Calculated properties

| compound | symmetry | system | theory | remark | result |
|---|---|---|---|---|---|
| A15 V3Pd | - | shear strain of +2.25% between the [001] and [110] directions | PBEsol | - | density of states N(E) averaged over approximately EF ± 0.2 eV 1.598 states/eV per atom; elastic strain energy 1.344 meV atom⁻¹; shearing stress 1.492 GPa |
| hafnium gallium carbide (Hf2GaC) | R3m, #160 | - | AM05 | doubtful: the average over energy may be far from the value at the Fermi level itself, and can even change the other way | density of states N(E) averaged over approximately EF ± 0.2 eV 0.275 states/eV per atom |
| intermetallic IrCo2AgAl4 | R-3m, #166 | with the lattice vectors of IrCo2NiAl4 | PBEsol | - | density of states N(E) averaged over approximately EF ± 0.2 eV 0.610 states/eV per atom |
| YTaPb | P4/nmm | - | HISS | - | density of states N(E) averaged over approximately EF ± 0.2 eV 0.721 states/eV per atom |
| ZrCdMg2 | P4/mmm | - | vdW-DF | - | density of states N(E) averaged over approximately EF ± 0.2 eV 0.906 states/eV per atom; ⟨vF⟩ 3.406 10⁵ m/s |
| NpPd5Al2 | I4/mmm | - | PBEsol | not the ground state | density of states N(E) averaged over approximately EF ± 0.2 eV 1.125 states/eV per atom; spin polarization P close to the Fermi level 79.78 %; maximum local spin moment 3.307 Bohr magnetons |
| intermetallic BaSr2Hg4 | Immm, #71 | (001) biaxial strain, ε = -3% | MS-B86bl | - | density of states N(E) averaged over approximately EF ± 0.2 eV 0.749 states/eV per atom |
| Sc5As4S | I4/mmm, #139 | - | HSE06 | - | density of states N(E) averaged over approximately EF ± 0.2 eV 0.184 states/eV per atom |
| Ga4AlAsBi4 | Imm2 | on the lattice of Ga4AlAsSb4 | PBEsol | - | density of states N(E) averaged over approximately EF ± 0.2 eV 0.061 states/eV per atom |
| intermetallic CrRh4 | I4/m, #87 | - | r2SCAN | - | density of states N(E) averaged over approximately EF ± 0.2 eV 0.955 states/eV per atom; spin polarization P close to the Fermi level 23.97 %; maximum local spin moment 2.931 Bohr magnetons |
| Co4Ni3Cu | P2/m | -1% uniaxial strain along [010] | PBEsol | - | density of states N(E) averaged over approximately EF ± 0.2 eV 1.044 states/eV per atom; spin polarization P close to the Fermi level -69.78 %; maximum local spin moment 1.689 Bohr magnetons; elastic strain energy 1.072 meV atom⁻¹; applied uniaxial stress (σ > 0 for tension) -3.429 GPa |
| PdPt3GeSi3 | R3m, #160 | - | vdW-DF-cx | - | density of states N(E) averaged over approximately EF ± 0.2 eV 0.191 states/eV per atom |